DFT (PBEsol) gives a neutral Be vacancy (site 5 of 5) in Be5ZnO6 (Cm) (36-atom cell) (remark: doubtful: the moment doesn't fit the electron count, so bands are partly filled on this k-mesh) a total spin moment per cell of 1.529 μB and a largest single-site spin moment (m<sub>max</sub>) of 0.284 μB. AM05 predicts that a zirconium-on-lanthanum substitution in tetragonal LaZnSbS (P4/nmm, tetragonal) (1 out of 8) has a density of states within about 0.4 eV of the Fermi energy of 0.111 states/eV per atom.